DFT results

Hf3Si2 in P4/mbm, Zr substituting for Hf (6-fold site), 16.7% Zr / DFT (PBEsol) / DOS near E_F (about ±0.4 eV): 0.668 states/eV per atom
Ba2TaSnO6 in P4/mmm, Sb substituting for Sn, 1 in 4 / DFT (PBE) / DOS near E_F (about ±0.4 eV): 0.086 states/eV per atom
MoP in P3m1, no. 156, substitutional S impurity at the P site, substitution level 1/18 / DFT (PBE) / DOS near E_F (about ±0.4 eV): 0.394 states/eV per atom
TaTiB4 in P6/mmm, neutral B vacancy, 24-atom cell / DFT (PBEsol) / DOS near E_F (about ±0.4 eV): 0.166 states/eV per atom